Computed values

O-site Cl dopant in amorphous InGaZnO (In/Ga/Zn = 1/3/6), O site originally coordinated by three In (2.12, 2.29, 2.41 Å) and one Zn (2.15 Å) by HSE06 (relaxed in HSE06) (remark: a learned potential made the glass; not checked against measurements; one site in one model; includes a lasting rearrangement of the glass) => energy of reaction of ½Cl2 with the oxygen vacancy of charge 0 to give a filled site of charge +1 (Fermi level at the bottom of the conduction band, negative if energetically favourable) -2.36 eV, energy of reaction of ½Cl2 with the oxygen vacancy of charge +2 to give a filled site of charge +1 (Fermi level at the bottom of the conduction band, negative if energetically favourable) -2.45 eV
O-site N dopant in amorphous InGaZnO (In/Ga/Zn = 1/1/2), where the host O atom was bonded to Zn at 1.94 and 2.00 Å, to In at 2.12 Å and to Ga at 2.14 Å by DD-PBE0 (remark: a learned potential made the glass; not checked against measurements, and a related check on crystals missed; one site in one model) => energy of reaction of ½N2 with the oxygen vacancy of charge 0 to give a filled site of charge -1 (Fermi level at the bottom of the conduction band, negative if energetically favourable) -0.45 eV, energy of reaction of ½N2 with the oxygen vacancy of charge +2 to give a filled site of charge -1 (Fermi level at the bottom of the conduction band, negative if energetically favourable) -2.45 eV
F occupying the oxygen site in a-InGaZnO4, mean over 3 sites with 2 In + 1 Ga + 1 Zn around the replaced O by DFT-HSE06 (remark: a learned potential made the glass; not checked against measurements) => energy of reaction of ½F2 with the oxygen vacancy of charge 0 to give a filled site of charge +1 (Fermi level at the bottom of the conduction band, negative if energetically favourable) -4.55 eV, energy of reaction of ½F2 with the oxygen vacancy of charge +2 to give a filled site of charge +1 (Fermi level at the bottom of the conduction band, negative if energetically favourable) -4.73 eV
O-site F dopant in amorphous InGaZnO (In/Ga/Zn = 10/1/1), O site, d(O–In) = 2.15, 2.15, 2.21, 2.21 Å in the pristine structure by HSE06 (relaxed in HSE06) (remark: a learned potential made the glass; not checked against measurements; one site in one model) => energy of reaction of ½F2 with the oxygen vacancy of charge 0 to give a filled site of charge +1 (Fermi level at the bottom of the conduction band, negative if energetically favourable) -4.51 eV, energy of reaction of ½F2 with the oxygen vacancy of charge +2 to give a filled site of charge +1 (Fermi level at the bottom of the conduction band, negative if energetically favourable) -4.87 eV
O-site N dopant in amorphous InGaZnO (In/Ga/Zn = 2/3/1), O site, originally CN = 3 with r(O–Ga) = 1.83, 1.87 Å and r(O–In) = 2.16 Å by DFT-HSE06 (remark: a learned potential made the glass; not checked against measurements, and a related check on crystals missed; one site in one model) => energy of reaction of ½N2 with the oxygen vacancy of charge 0 to give a filled site of charge -1 (Fermi level at the bottom of the conduction band, negative if energetically favourable) -0.23 eV, energy of reaction of ½N2 with the oxygen vacancy of charge +2 to give a filled site of charge -1 (Fermi level at the bottom of the conduction band, negative if energetically favourable) -0.23 eV
N on O's site in amorphous In-Zn oxide (In:Zn = 2:1), at an O site originally bonded to In at 2.09 Å, In at 2.09 Å, In at 2.12 Å by HSE06 (relaxed in HSE06) (remark: a learned potential made the glass; not checked against measurements, and a related check on crystals missed; one site in one model; includes a lasting rearrangement of the glass) => energy of reaction of ½N2 with the oxygen vacancy of charge 0 to give a filled site of charge -1 (Fermi level at the bottom of the conduction band, negative if energetically favourable) 1.74 eV, energy of reaction of ½N2 with the oxygen vacancy of charge +2 to give a filled site of charge -1 (Fermi level at the bottom of the conduction band, negative if energetically favourable) 2.78 eV
F on O's site in amorphous In-Ga-Zn oxide (In:Ga:Zn = 1:2:1), at an O site originally bonded to Ga at 1.95 Å, Ga at 1.98 Å, Zn at 2.03 Å, In at 2.16 Å by HSE06 (relaxed in HSE06) (remark: a learned potential made the glass; not checked against measurements; one site in one model; includes a lasting rearrangement of the glass) => energy of reaction of ½F2 with the oxygen vacancy of charge 0 to give a filled site of charge +1 (Fermi level at the bottom of the conduction band, negative if energetically favourable) -4.29 eV, energy of reaction of ½F2 with the oxygen vacancy of charge +2 to give a filled site of charge +1 (Fermi level at the bottom of the conduction band, negative if energetically favourable) -4.77 eV
Cl on O's site in amorphous In-Ga-Zn oxide (In:Ga:Zn = 4:1:1), at an O site originally bonded to Zn at 1.96 Å, In at 2.09 Å, In at 2.14 Å, In at 2.20 Å by DD-PBE0 (remark: a learned potential made the glass; not checked against measurements; one site in one model; includes a lasting rearrangement of the glass) => energy of reaction of ½Cl2 with the oxygen vacancy of charge 0 to give a filled site of charge +1 (Fermi level at the bottom of the conduction band, negative if energetically favourable) -1.58 eV, energy of reaction of ½Cl2 with the oxygen vacancy of charge +2 to give a filled site of charge +1 (Fermi level at the bottom of the conduction band, negative if energetically favourable) -1.54 eV
substitutional fluorine impurity (F_O) in an amorphous oxide of In and Zn in the atomic ratio 1:5, O site, d(O–Zn) = 1.95, 1.96, 1.96, 2.01 Å in the pristine structure by HSE06 (relaxed in HSE06) (remark: a learned potential made the glass; not checked against measurements; one site in one model) => energy of reaction of ½F2 with the oxygen vacancy of charge 0 to give a filled site of charge +1 (Fermi level at the bottom of the conduction band, negative if energetically favourable) -4.44 eV, energy of reaction of ½F2 with the oxygen vacancy of charge +2 to give a filled site of charge +1 (Fermi level at the bottom of the conduction band, negative if energetically favourable) -3.80 eV
O-site Cl dopant in amorphous InGaZnO (In/Ga/Zn = 5/1/3), O site originally coordinated by Ga (1.88 Å) and three In (2.16, 2.18 and 2.23 Å) by DFT-r2SCAN (remark: a learned potential made the glass; not checked against measurements; one site in one model) => energy of reaction of ½Cl2 with the oxygen vacancy of charge 0 to give a filled site of charge +1 (Fermi level at the bottom of the conduction band, negative if energetically favourable) -1.19 eV, energy of reaction of ½Cl2 with the oxygen vacancy of charge +2 to give a filled site of charge +1 (Fermi level at the bottom of the conduction band, negative if energetically favourable) 0.00 eV
F occupying the oxygen site in a-In2O3, O site, d(O–In) = 2.17, 2.18, 2.29, 2.37 Å in the pristine structure by DFT-HSE06 (remark: a learned potential made the glass; not checked against measurements; one site in one model) => energy of reaction of ½F2 with the oxygen vacancy of charge +2 to give a filled site of charge +1 (Fermi level at the bottom of the conduction band, negative if energetically favourable) -3.48 eV
substitutional nitrogen impurity (N_O) in an amorphous oxide of In and Ga in the atomic ratio 3:1, O site, originally CN = 3 with r(O–Ga) = 1.81, 1.99 Å and r(O–In) = 2.10 Å by DD-PBE0 (remark: a learned potential made the glass; not checked against measurements, and a related check on crystals missed; one site in one model; includes a lasting rearrangement of the glass) => energy of reaction of ½N2 with the oxygen vacancy of charge 0 to give a filled site of charge -1 (Fermi level at the bottom of the conduction band, negative if energetically favourable) 0.35 eV, energy of reaction of ½N2 with the oxygen vacancy of charge +2 to give a filled site of charge -1 (Fermi level at the bottom of the conduction band, negative if energetically favourable) 0.13 eV
O-site F dopant in amorphous InGaZnO (In/Ga/Zn = 1/1/4), average over sites by DFT-r2SCAN (remark: a learned potential made the glass; not checked against measurements; the sites that gave a value needn't be typical) => energy of reaction of ½F2 with the oxygen vacancy of charge 0 to give a filled site of charge +1 (Fermi level at the bottom of the conduction band, negative if energetically favourable) -4.66 eV, energy of reaction of ½F2 with the oxygen vacancy of charge +2 to give a filled site of charge +1 (Fermi level at the bottom of the conduction band, negative if energetically favourable) -4.65 eV
substitutional fluorine impurity (F_O) in an amorphous oxide of In and Ga in the atomic ratio 1:2, O site, d(O–Ga) = 1.88, 1.94, 2.03, 2.07 Å in the pristine structure by DD-PBE0 (remark: a learned potential made the glass; not checked against measurements; one site in one model) => energy of reaction of ½F2 with the oxygen vacancy of charge 0 to give a filled site of charge +1 (Fermi level at the bottom of the conduction band, negative if energetically favourable) -3.65 eV, energy of reaction of ½F2 with the oxygen vacancy of charge +2 to give a filled site of charge +1 (Fermi level at the bottom of the conduction band, negative if energetically favourable) -4.78 eV
N on O's site in amorphous In-Zn oxide (In:Zn = 1:1), at an O site originally bonded to Zn at 1.92 Å, Zn at 1.96 Å, Zn at 2.04 Å, In at 2.21 Å by HISS (remark: a learned potential made the glass; not checked against measurements, and a related check on crystals missed; one site in one model) => energy of reaction of ½N2 with the oxygen vacancy of charge 0 to give a filled site of charge -1 (Fermi level at the bottom of the conduction band, negative if energetically favourable) 0.49 eV, energy of reaction of ½N2 with the oxygen vacancy of charge +2 to give a filled site of charge -1 (Fermi level at the bottom of the conduction band, negative if energetically favourable) 0.92 eV
O-site F dopant in amorphous InGaZnO (In/Ga/Zn = 4/2/3), average over sites by HSE06 (relaxed in HSE06) (remark: a learned potential made the glass; not checked against measurements) => energy of reaction of ½F2 with the oxygen vacancy of charge 0 to give a filled site of charge +1 (Fermi level at the bottom of the conduction band, negative if energetically favourable) -4.44 eV
O-site F dopant in amorphous InGaZnO (In/Ga/Zn = 2/1/2), site: O, original bond lengths: O–Zn 2.03 and 2.08 Å, O–In 2.11 and 2.25 Å by DD-PBE0 (remark: a learned potential made the glass; not checked against measurements; one site in one model; includes a lasting rearrangement of the glass) => energy of reaction of ½F2 with the oxygen vacancy of charge 0 to give a filled site of charge +1 (Fermi level at the bottom of the conduction band, negative if energetically favourable) -4.21 eV, energy of reaction of ½F2 with the oxygen vacancy of charge +2 to give a filled site of charge +1 (Fermi level at the bottom of the conduction band, negative if energetically favourable) -4.23 eV
O-site N dopant in amorphous InGaZnO (In/Ga/Zn = 2/1/1), O site originally coordinated by Zn (1.98 Å) and three In (2.07, 2.15 and 2.28 Å) by HISS (remark: a learned potential made the glass; not checked against measurements, and a related check on crystals missed; one site in one model) => energy of reaction of ½N2 with the oxygen vacancy of charge 0 to give a filled site of charge -1 (Fermi level at the bottom of the conduction band, negative if energetically favourable) 0.63 eV, energy of reaction of ½N2 with the oxygen vacancy of charge +2 to give a filled site of charge -1 (Fermi level at the bottom of the conduction band, negative if energetically favourable) -0.28 eV
O-site F dopant in amorphous InGaZnO (In/Ga/Zn = 1/4/1), mean over 4 sites with 3 Ga around the replaced O by DFT-HSE06 (remark: a learned potential made the glass; not checked against measurements) => energy of reaction of ½F2 with the oxygen vacancy of charge 0 to give a filled site of charge +1 (Fermi level at the bottom of the conduction band, negative if energetically favourable) -4.04 eV, energy of reaction of ½F2 with the oxygen vacancy of charge +2 to give a filled site of charge +1 (Fermi level at the bottom of the conduction band, negative if energetically favourable) -5.10 eV
N on O's site in amorphous Ga-Zn oxide (Ga:Zn = 1:1), at an O site originally bonded to Ga at 1.83 Å, Ga at 1.84 Å, Zn at 1.98 Å by DD-PBE0 (remark: a learned potential made the glass; not checked against measurements, and a related check on crystals missed; one site in one model) => energy of reaction of ½N2 with the oxygen vacancy of charge 0 to give a filled site of charge -1 (Fermi level at the bottom of the conduction band, negative if energetically favourable) -1.66 eV, energy of reaction of ½N2 with the oxygen vacancy of charge +2 to give a filled site of charge -1 (Fermi level at the bottom of the conduction band, negative if energetically favourable) -4.69 eV
substitutional nitrogen impurity (N_O) in an amorphous oxide of Ga and Zn in the atomic ratio 1:5, O site, d(O–Zn) = 1.90, 1.95, 1.99, 2.06 Å in the pristine structure by HISS (remark: a learned potential made the glass; not checked against measurements, and a related check on crystals missed; one site in one model) => energy of reaction of ½N2 with the oxygen vacancy of charge 0 to give a filled site of charge -1 (Fermi level at the bottom of the conduction band, negative if energetically favourable) -0.77 eV, energy of reaction of ½N2 with the oxygen vacancy of charge +2 to give a filled site of charge -1 (Fermi level at the bottom of the conduction band, negative if energetically favourable) -2.16 eV
substitutional nitrogen impurity (N_O) in an amorphous oxide of In and Ga in the atomic ratio 1:1, O site, originally CN = 3 with r(O–Ga) = 1.84, 1.84 Å and r(O–In) = 2.18 Å by DFT-HSE06 (remark: a learned potential made the glass; not checked against measurements, and a related check on crystals missed; one site in one model) => energy of reaction of ½N2 with the oxygen vacancy of charge 0 to give a filled site of charge -1 (Fermi level at the bottom of the conduction band, negative if energetically favourable) 0.17 eV, energy of reaction of ½N2 with the oxygen vacancy of charge +2 to give a filled site of charge -1 (Fermi level at the bottom of the conduction band, negative if energetically favourable) 0.45 eV
F on O's site in amorphous Ga-Zn oxide (Ga:Zn = 1:2), at an O site originally bonded to Zn at 1.90 Å, Zn at 1.92 Å, Zn at 1.95 Å, Zn at 2.04 Å by DFT-HSE06 (remark: a learned potential made the glass; not checked against measurements; one site in one model) => energy of reaction of ½F2 with the oxygen vacancy of charge 0 to give a filled site of charge +1 (Fermi level at the bottom of the conduction band, negative if energetically favourable) -3.82 eV, energy of reaction of ½F2 with the oxygen vacancy of charge +2 to give a filled site of charge +1 (Fermi level at the bottom of the conduction band, negative if energetically favourable) -4.61 eV
F occupying the oxygen site in a-Ga2O3, average over sites by DFT-HSE06 (remark: a learned potential made the glass; not checked against measurements) => energy of reaction of ½F2 with the oxygen vacancy of charge 0 to give a filled site of charge +1 (Fermi level at the bottom of the conduction band, negative if energetically favourable) -3.60 eV, energy of reaction of ½F2 with the oxygen vacancy of charge +2 to give a filled site of charge +1 (Fermi level at the bottom of the conduction band, negative if energetically favourable) -5.24 eV